Computed values

| Compound | Symmetry | Functional | Remark | Heat of formation [eV atom⁻¹] |
|---|---|---|---|---|
| PtSrBaBr | P21/m, monoclinic | optB88-vdW | doubtful: it includes the strain energy of another functional's geometry | -1.47 |
| NbTi3N4 | I4/mmm, tetragonal | DFT-PBEsol | - | -1.74 |
| Al4Mo2Y | I4/mmm, tetragonal | TPSS | - | -0.38 |
| NbScS4 | C2/m, monoclinic | MACE-MPA-0 (machine-learned potential) | - | -1.13 |
| Ga2SeTe2 | R-3m, rhombohedral | optB88-vdW | - | -0.27 |
| ordered In0.5Ga0.5MoO4 | P-3m1, trigonal | TM | - | -1.78 |
| ScSb3STe5 | R3m | DFT-HSE06 | doubtful: it includes the strain energy of another functional's geometry | -0.44 |
| Sc4SiSeS2 | P2/m, monoclinic | DFT-r2SCAN | - | -1.76 |
| YRu6P4 | P-6m2 | DFT-r2SCAN | - | -0.83 |
| BeCd3Se4 | I-42m | PET-OMAD-S (machine-learned potential) | - | -0.61 |
| ordered Hf0.25Zr0.5Ti0.25N | Pmm2, orthorhombic | rev-vdW-DF2 | - | -1.87 |
| HfNa2Rb2Te4 | C222, orthorhombic | DFT (LDA) | - | -0.90 |